Q: What does PBE give for rock-salt LaS?
A: The DOS near EF (about ±0.2 eV) is 0.464 states/eV per atom and the average vF is 8.665 10⁵ m/s.